With rMS-RPBEl, we obtain for P1 Ta1 Zr1 (space group P-62m, no. 189) a volume per atom of 16.8 A^3/atom. With r2SCAN, we obtain for Al1 Ba1 Ga1 Se4 (space group P4/nbm, no. 125) (+0.75% biaxial strain in the (001) plane) (remark: without LO-TO splitting) a highest-frequency Γ mode without LO–TO splitting of 397 cm^-1. With PBEsol+D3, we obtain for CsBrF2 (space group C2/m) a volume per atom of 29.6 A^3/atom. Calculations on Ga5P4Sb (space group Imm2) with r2SCAN (remark: without LO-TO splitting) yield a highest-frequency Γ mode without LO–TO splitting of 381 cm^-1. Calculations on ScRu3B2 (space group P6/mmm) with PBEsol yield a formation energy from the elements of -0.45 eV per atom. Calculations on Ba2 Li2 S5 Zr1 (space group C2/m, no. 12) (+0.5% biaxial strain in the (001) plane) with TASK yield a calculated band gap E_g of 1.98 eV. Calculations on Ga2AlBP4 (space group Amm2) (-4.5% uniaxial strain along [010]) with r2SCAN yield a lowest ω_opt(Γ) (< 0 if imaginary) of 83.33 cm^-1. With LDA, we obtain for ordered Sn0.125Si0.875C (space group F-43m, no. 216) a CBM effective mass of 0.37 m_e. Calculations on RbAuS2O8 (space group P-1) with r2SCAN+D4 yield an average ε_∞ of 3.110 and an orientationally averaged refractive index in the long-wavelength limit of 1.764. With PBEsol, we obtain for Nb4 Ti1 (space group R-3m, no. 166) (remark: without LO-TO splitting) a highest-frequency Γ mode without LO–TO splitting of 211 cm^-1. Calculations on Ca1 Mo1 N2 (space group P6_3/mmc, no. 194) with r2SCAN yield a volumetric mass density of 6.028 g/cm³, an avg. NN distance r_NN of 2.203 angstrom, a lattice constant a of 3.025 angstrom, a unit-cell edge length c of 11.40 angstrom and an average distance from the Ca site to its 6 nearest neighbors of 2.369 angstrom. Calculations on A15 V3Ga (space group Pm-3n) with MACE-MPA-0 (machine-learned potential) yield a formation energy from the elements of -0.19 eV per atom. With rigid-ion Morse (force field), we obtain for SnGe2O6 (space group P-31m) a lowest ω_opt(Γ) (< 0 if imaginary) of 188.2 cm^-1. Calculations on Cr1 O4 Pb2 (space group I4/mmm, no. 139) with PBEsol yield a lowest ω_opt(Γ) (< 0 if imaginary) of -26.33 cm^-1. Calculations on Bi2 Ca1 Mg2 (space group P-3m1, no. 164) (-0.75% biaxial strain in the (0001) plane) with r2SCAN (remark: without LO-TO splitting) yield a highest-frequency Γ mode without LO–TO splitting of 242 cm^-1. With DD-r2SCANH, we obtain for Al1 N3 Sc2 (space group C2/m, no. 12) a calculated band gap E_g of 1.51 eV. Calculations on As2 Bi6 La3 Sb1 (space group C2/m, no. 12) (+1% biaxial strain in the (010) plane, other dimensions held) with MVS yield a calculated band gap E_g of 0.00 eV. With MACE-MPA-0 (machine-learned potential), we obtain for Al1 Cu1 Ni1 Zr1 (space group F-43m, no. 216) (-0.75% biaxial strain in the (001) plane) a lowest ω_opt(Γ) (< 0 if imaginary) of 122.3 cm^-1. Calculations on Ca2 Mg1 Pd2 (space group Immm, no. 71) with MACE-MPA-0 (machine-learned potential) yield a volume per atom of 23.1 A^3/atom. With CAM-B3LYP, we obtain for Ge1 P1 Sb1 Zn1 (space group Cc, no. 9) a Θ_D (elastic) of 349.8 K. Calculations on Ga3 Rh1 Sr1 (space group I4mm, no. 107) with PBEsol yield a bulk resistivity at room temperature of 26.3 μΩ cm. With r2SCAN, we obtain for KSnS3 (space group P-1) a formation energy from the elements of -0.83 eV per atom. Calculations on Al1 Cd1 Sb1 Te1 (space group R3m, no. 160) with PET-OMAD-S (machine-learned potential) (remark: without LO-TO splitting) yield a highest-frequency Γ mode without LO–TO splitting of 301 cm^-1. With SevenNet-0 (machine-learned potential), we obtain for Pd1 Rh2 Si2 (space group P4/mbm, no. 127) (remark: without LO-TO splitting) a highest-frequency Γ mode without LO–TO splitting of 360 cm^-1.